DFT results

| Compound | Space group | Functional | Result |
|---|---|---|---|
| Mg2MnWO6 | P21/c | HSE06 | magnetic moment per atom 0.50 μB/atom |
| InSe2 | P-3m1, #164 | GW (G0W0@PBE) | computed energy band gap 0.00 eV |
| NbAlN | P4/nmm | PBEsol | V/N 12.4 Å3/atom |
| CB4Cl6O | R3m, #160 | GLLB-SC | computed energy band gap 6.65 eV |